rev-vdW-DF2 gives an adlayer of NH2 on Rh(211) (1.07 nm² cell) (remark: the surface itself rearranges; at best metastable in rev-vdW-DF2) an E_f per adsorbate at 17.8 nm⁻² (average, referenced to NH3(g) and H2(g)) of 0.48 eV.
RPBE//rev-vdW-DF2 gives an adlayer of RuCp on Ru(0001) (surface cell area 1.02 nm²) (remark: not checked against measurements) an average formation energy per adsorbate at a coverage of 1.0 nm⁻², relative to bulk Ru and gas-phase CH4 and H2 of 6.16 eV, an average formation energy per adsorbate at a coverage of 2.0 nm⁻², relative to bulk Ru and gas-phase CH4 and H2 of 6.40 eV, an average formation energy per adsorbate at a coverage of 2.9 nm⁻², relative to bulk Ru and gas-phase CH4 and H2 of 6.48 eV and an average formation energy per adsorbate at a coverage of 3.9 nm⁻², relative to bulk Ru and gas-phase CH4 and H2 of 6.79 eV.
optB88-vdW//rev-vdW-DF2 gives the CH3O overlayer on NiSi(010) (mixed Ni/Si termination, b < a < c) (surface cell area 1.16 nm²) (remark: not checked against measurements) a ΔEf per adsorbate at θ = 0.9 nm⁻² (ref. CH4(g), H2O(g), H2(g)) of -0.28 eV, a ΔEf per adsorbate at θ = 1.7 nm⁻² (ref. CH4(g), H2O(g), H2(g)) of -0.29 eV, a ΔEf per adsorbate at θ = 3.5 nm⁻² (ref. CH4(g), H2O(g), H2(g)) of -0.29 eV, a ΔEf per adsorbate at θ = 5.2 nm⁻² (ref. CH4(g), H2O(g), H2(g)) of -0.29 eV and a ΔEf per adsorbate at θ = 6.9 nm⁻² (ref. CH4(g), H2O(g), H2(g)) of -0.25 eV.
optB88-vdW//rev-vdW-DF2 predicts that an adlayer of atomic P on Al/Co-terminated CoAl(110) (0.91 nm² cell) (remark: not checked against measurements) has an E_f per adsorbate at 13.2 nm⁻² (average, referenced to PH3(g) and H2(g)) of -0.94 eV, an E_f per adsorbate at 15.4 nm⁻² (average, referenced to PH3(g) and H2(g)) of -0.83 eV and an E_f per adsorbate at 17.6 nm⁻² (average, referenced to PH3(g) and H2(g)) of -0.74 eV.
rev-vdW-DF2 gives an adlayer of atomic N on Al-terminated Al3Ta(110) (1.4 nm² cell) (remark: not checked against measurements; the surface itself rearranges; at best metastable in rev-vdW-DF2; lies above a mixture of thinner and denser layers in rev-vdW-DF2; may be far too high, as forms that rebuild the surface were set aside) an E_form per adsorbate (mean, 8.6 nm⁻², N2(g) reference) of -0.88 eV and an E_form per adsorbate (mean, 10.8 nm⁻², N2(g) reference) of -0.85 eV.
RPBE//rev-vdW-DF2 predicts that HCOO/W(110) (surface cell area 1.14 nm²) (remark: a forced packing, past saturation) has a ΔEf per adsorbate at θ = 9.7 nm⁻² (ref. H2O(g), CH4(g), H2(g)) of 1.71 eV, a ΔEf per adsorbate at θ = 10.5 nm⁻² (ref. H2O(g), CH4(g), H2(g)) of 2.01 eV and a ΔEf per adsorbate at θ = 11.4 nm⁻² (ref. H2O(g), CH4(g), H2(g)) of 2.40 eV.
rev-vdW-DF2 gives a layer of adsorbed OH on silicon-terminated CoSi2 (111) (surface cell area 1.12 nm²) (remark: not checked against measurements; the surface itself rearranges; may be far too high, as forms that rebuild the surface were set aside) an E_f per adsorbate at 17.9 nm⁻² (average, referenced to H2O(g) and H2(g)) of -0.74 eV.
RPBE//rev-vdW-DF2 predicts that a layer of adsorbed Al(CH3) on aluminum-terminated RuAl (100) (surface cell area 1.07 nm²) (remark: not checked against measurements; at best metastable in rev-vdW-DF2) has an average formation energy per adsorbate at a coverage of 11.2 nm⁻², relative to bulk Al and gas-phase CH4 and H2 of 1.30 eV.
RPBE//rev-vdW-DF2 predicts that an atomic bromine overlayer on the Mo/Si-terminated tetragonal MoSi2(110) surface (surface cell area 1.25 nm²) (remark: not checked against measurements) has an E_form per adsorbate (mean, 0.8 nm⁻², Br2(g) reference) of -1.68 eV, an E_form per adsorbate (mean, 3.2 nm⁻², Br2(g) reference) of -1.55 eV, an E_form per adsorbate (mean, 5.6 nm⁻², Br2(g) reference) of -1.48 eV, an E_form per adsorbate (mean, 6.4 nm⁻², Br2(g) reference) of -1.34 eV and an E_form per adsorbate (mean, 7.2 nm⁻², Br2(g) reference) of -1.20 eV.
r²SCAN+rVV10//rev-vdW-DF2 predicts that a layer of adsorbed CHC on Si-terminated HfSi(210) (lattice parameters b < c < a) (surface cell area 1.07 nm²) (remark: not checked against measurements) has an E_f per adsorbate at 6.5 nm⁻² (average, referenced to CH4(g) and H2(g)) of 3.49 eV, an E_f per adsorbate at 7.5 nm⁻² (average, referenced to CH4(g) and H2(g)) of 3.55 eV and an E_f per adsorbate at 8.4 nm⁻² (average, referenced to CH4(g) and H2(g)) of 3.79 eV.
RPBE//rev-vdW-DF2 gives an adlayer of MoCp on Mo(111) (1.55 nm² cell) (remark: not checked against measurements) an average formation energy per adsorbate at a coverage of 4.5 nm⁻², relative to bulk Mo and gas-phase CH4 and H2 of 6.35 eV.
RPBE//rev-vdW-DF2 gives C2H5/Co(0001) (surface cell area 0.85 nm²) (remark: not checked against measurements) an E_f per adsorbate at 9.4 nm⁻² (average, referenced to CH4(g) and H2(g)) of 3.00 eV.
r²SCAN+rVV10//rev-vdW-DF2 gives the CH3O overlayer on C54 TiSi2(131) (mixed Si/Ti termination, a < b < c) (surface cell area 1.11 nm²) (remark: not checked against measurements; the surface itself rearranges; at best metastable in rev-vdW-DF2; may be far too high, as forms that rebuild the surface were set aside) a ΔEf per adsorbate at θ = 12.7 nm⁻² (ref. CH4(g), H2O(g), H2(g)) of 0.73 eV and a ΔEf per adsorbate at θ = 13.6 nm⁻² (ref. CH4(g), H2O(g), H2(g)) of 0.98 eV.
r²SCAN+rVV10//rev-vdW-DF2 predicts that CHC/Pt(111) (surface cell area 1.29 nm²) has an E_f per adsorbate at 0.8 nm⁻² (average, referenced to CH4(g) and H2(g)) of 2.94 eV.
optB88-vdW//rev-vdW-DF2 gives an EtCp adlayer on Co/Si-terminated CoSi(100) (surface cell area 1.17 nm²) (remark: not checked against measurements) an E_f per adsorbate at 0.9 nm⁻² (average, referenced to CH4(g) and H2(g)) of 5.55 eV, an E_f per adsorbate at 1.7 nm⁻² (average, referenced to CH4(g) and H2(g)) of 5.54 eV, an E_f per adsorbate at 2.6 nm⁻² (average, referenced to CH4(g) and H2(g)) of 5.92 eV, an E_f per adsorbate at 3.4 nm⁻² (average, referenced to CH4(g) and H2(g)) of 6.05 eV, an E_f per adsorbate at 4.3 nm⁻² (average, referenced to CH4(g) and H2(g)) of 6.43 eV and an E_f per adsorbate at 5.1 nm⁻² (average, referenced to CH4(g) and H2(g)) of 6.74 eV.
rev-vdW-DF2 gives a layer of adsorbed OH on silicon-terminated Mo3Si (110) (surface cell area 1.35 nm²) (remark: not checked against measurements) an E_f per adsorbate at 0.7 nm⁻² (average, referenced to H2O(g) and H2(g)) of -0.79 eV and an E_f per adsorbate at 8.9 nm⁻² (average, referenced to H2O(g) and H2(g)) of -0.89 eV.